DFT results

Ti3MoC4 in I4/mmm, (100) face, 8.6 Å thick layer by r²SCAN -> density of states within about 0.2 eV of the Fermi level 0.224 states/eV per atom
MoSSe in Pmma, two-dimensional crystal, thickness of 2 layers by HLE17 -> electron affinity 5.48 eV
FeRh4 in I4/mmm, neutral Rh monovacancy (next to 12 Rh), Rh-rich limit, 25-atom supercell by r²SCAN (remark: not the ground state) -> formation energy 1.89 eV
beta-Ti3Au, Si substitutional on Au, 1/8 substitution by PBEsol -> substitution energy -0.51 eV
CsAcS2 in R3m, neutral Ac on the Cs site, 28-atom supercell, referenced to the pure elements by r²SCAN -> formation energy 1.72 eV
Y2PtAl in P4/mmm by PBEsol -> elastic Debye temperature 269.8 K
Ga2Al3BSb4As2 in Cm by B3LYP -> calculated band gap 1.25 eV
Sn4PtS8Se2 in P3m1, Sb substitutional on Sn (site 2 of 4), with 25% antimony by r2SCAN+D3(BJ) -> lattice constant a 3.674 Å, lattice constant c 29.33 Å, mean distance from the doped site to its 6 nearest neighbours 2.628 Å, change in volume per atom 0.572 %
Al3AsSb2 in P63mc, (10-10) surface, 7.3 Å film by rSCAN (remark: doubtful: it includes the strain energy of another functional's geometry) -> surface energy 0.56 J/m²
La3ScH4I8 in Imm2 by rVV10 -> formation energy -1.48 eV per atom
VW2GeSi5 in I4mm, (110) surface, 4.5 Å film by rMS-RPBEl -> work function 4.36 eV
Cu2Co2Cl6IBr in P1 by MACE-MPA-0 (machine-learned potential) -> bulk modulus 6 GPa